Task: estimate the ωB97X-D3(BJ) result for gaseous SnMe(NH2)⁻ (doublet, anion of: amido(methyl)tin).
Answer: vibrational zero-point energy 1.603 eV, lowest harmonic wavenumber ν̃_min 110 1/cm and maximum harmonic vibrational wavenumber 3590 1/cm

Q: What does r2SCAN-D4/SMD//B3LYP-D4 with no outer waters and a literature proton hydration energy give for the loss of H⁺ from the neutral complex [AsCl(OH)₂] to give [AsOCl(OH)]⁻ in water (remark: the same calculation in ωB97M-V/SMD missed its lab check; the method's mean absolute error on like measurements is 4.0 log units)?
A: The acidity constant pK_a at 25 °C is 7.9.

Q: What does rev-vdW-DF2 give for SiCl₂N(CH₃)₂ on the Si-terminated C49-TiSi₂(021) surface (a < c < b)?
A: The net QTAIM charge on the adsorbate is -0.64 e, the adsorption-induced work function change at a coverage of one adsorbate per 1.36 nm² is -0.36 eV and the highest harmonic wavenumber of the adsorbate is 3032 1/cm.

Q: What does r2SCAN+rVV10//rev-vdW-DF2 give for Al(CH₃)₂Cl(ads) on Rh(211) (remark: the same calculation in rev-vdW-DF2 missed its lab check on binding energies; some starts fell apart, so it may be short-lived; the slab's lower magnetic state isn't used)?
A: The harmonic-oscillator adsorption free energy at 10 Pa, 200 °C is -1.57 eV, the harmonic-oscillator adsorption free energy at 10 Pa, 300 °C is -1.30 eV and the harmonic-oscillator adsorption free energy at 10 Pa, 400 °C is -1.04 eV.